Calculated properties

Q: What does RPBE-D3//r2SCAN+rVV10 give for O2 adsorbed on Cl-terminated Ge(100)-(2×1) with one Cl per dimer atom (coverage 0.78 per nm², reacted: 2 of its O on 1 Ge, inserted into a surface bond, and in the surface 1 Ge-Ge bond opened) (remark: not checked against measurements; other products may be lower)?
A: The adsorption energy with surface reaction, referenced to the gas-phase molecule (exothermic negative) is -0.69 eV.

Task: estimate the RPBE result for LiO3Ta [R3c] (structure type LiNbO3, shear plane (0001), shear direction [1-100], other σ_ij = 0).
Answer: τ_true at shear strain γ = 14% 3.74 GPa

Q: What does r2SCAN with half a core hole give for an O atom (of a hydroxyl; neighbours Zn at 1.97 Å (which has 5 O), In at 2.25 Å (6 O); H at 0.983 Å; 0.98 Å from the defect) at interstitial H (charge +1; as a hydroxyl; nearest metals Ga at 2.3 Å, Zn at 2.5 Å, In at 2.5 Å, Ga at 2.6 Å and Zn at 2.9 Å) in amorphous In-Ga-Zn oxide (In:Ga:Zn = 2:1:2) (1 eV broadening, energy scale calibrated to ZnO's measured peak) (remark: not checked against measurements; a learned potential made the glass)?
A: The O K-edge σ_abs at peak 1 of 3 is 0.96 Mb, the σ_peak (O K-edge, 2nd of 3 peaks) is 1.41 Mb and the photoabsorption cross-section σ at the 3rd of 3 O K-edge peaks is 0.57 Mb.

Q: What does LAK on r2SCAN geometries give for an O atom (bonded to 1 In and 3 Zn; 2.65 Å from the defect) at an O vacancy holding one H (charge +1; as H on metal; the missing O was bonded to 1 In and 3 Zn; nearest metals Zn at 1.9 Å, Zn at 2.0 Å, In at 2.0 Å, Zn at 2.8 Å and Zn at 3.3 Å) in InGaZnO4 with an amorphous structure (remark: such values missed their lab check; a learned potential made the glass; includes a lasting rearrangement of the glass; the sign means little, as η is near 1)?
A: The ¹⁷O quadrupolar coupling constant C_Q is -1.39 MHz.